Crystal	Space group	Case	Theory	Remark	Result
Ag2GeLi	Fm-3m	crystal structure from r2SCAN	r2SCAN + spin-orbit coupling + Boltzmann transport with a constant mean free path	the same calculation in r2SCAN missed its lab check	low-field Hall coefficient R0 at T = 295 K 2.09 ×10⁻¹⁰ m³/C
amorphous Al2O3 with 7.2 OH per 100 Å² of surface	-	reaction O-H* + Ru(tmm)(CO)3 → O-Ru(CO)3(tmm·H)* (Ru(tmm)(CO)3 = tricarbonyl(trimethylenemethane)ruthenium) at a full inhibitor layer of acetylacetone (enol) (bound by Hacac + OH* → C5H7O2* + H2O; 3.6 per nm²), supercell area of 1.11 nm²	rev-vdW-DF2//r2SCAN+rVV10	not checked against measurements; a surface atom is drawn up, over an unknown barrier; one patch of a glass that a learned potential made; the slab has a lower form	ΔE_rxn (separated reactants → adsorbed products) 1.67 eV